We ran DFT-r2SCAN on tetragonal La2Hf2O5S2 (I4/mmm) and found that its bulk over shear modulus is 2.29, its longitudinal sound speed is 5.59 km/s, its transverse sound speed is 2.94 km/s, its mean sound speed is 3.29 km/s, its Debye temperature is 375 K and its minimum lattice thermal conductivity is 0.94 W/(m K).
We ran DFT-HSE06 on triclinic C14H16FN5O3 (P-1) and found that its computed band gap is 3.2 eV.
When RhIrSe6 (P-1) is calculated with DFT-r2SCAN, the mean Bader charge (Rh) is 0.29 e, the mean Bader charge (Ir) is 0.22 e and the mean Bader charge (Se) is -0.08 e.
When tetragonal lanthanum manganese antimonide (La2MnSb4) (P-4m2) is calculated with r²SCAN+rVV10, the volume is 29 Å³ per atom.
When Pr2CoTiO6 (P21/c) is calculated with r²SCAN+U, the electron mass (along b) is 2.1 m_e, the electron mass (at 3° from the normal to the ab plane) is 7.4 m_e and the electron mass (at 3° from a) is 19 m_e.
We ran r²SCAN+U on monoclinic FeH2P3O10 (P21/c) and found that its mean Bader charge (Fe) is 2.08 e, its mean Bader charge (H) is 0.67 e, its mean Bader charge (P) is 3.89 e and its mean Bader charge (O) is -1.51 e.
When triclinic Rb2B4O7 (rubidium tetraborate) (P-1) is calculated with DFT-r2SCAN, the gap slope with pressure is 116 meV/GPa, the computed gap slope with log volume is -5.57 eV, the computed least direct gap slope with log volume is -5.62 eV and the hydrostatic bulk modulus is 47.8 GPa.
We ran r²SCAN+SOC on Cs2SiSe2S (C2/m) and found that its valence spin splitting is 0.00 meV, its valence spin splitting coefficient α is 0.00 eV Å, its conduction spin splitting is 0.00 meV and its conduction spin splitting coefficient α is 0.00 eV Å.
When monoclinic Cu2ZnSiTe2Se2 (C2) is calculated with DFT-r2SCAN, the gap slope with pressure is 59.5 meV/GPa, the computed gap slope with log volume is -3.76 eV, the computed least direct gap slope with log volume is -3.76 eV and the hydrostatic bulk modulus is 63.2 GPa.
When hexagonal rhodium indium tin boride (Rh6In3Sn2B2) (P-62m) is calculated with DFT-r2SCAN, the shear modulus is 72.2 GPa, the Young's modulus is 188 GPa, the Poisson ratio is 0.30, the density is 9.66 g/cm³, the hydrostatic bulk modulus is 159 GPa and the universal anisotropy index is 0.22.
We ran DFT-r2SCAN on orthorhombic SrMg5Sn2 intermetallic (Immm) and found that its nearest neighbours (Mg–Sn) is 2.89 Å and its nearest neighbours (Sr–Sn) is 3.47 Å.
When CdSb2 (I4122) is calculated with DFT-HSE06, the computed least direct gap is 0.75 eV, the computed band gap with spin-orbit coupling is 0.33 eV and the computed least direct gap with spin-orbit coupling is 0.62 eV.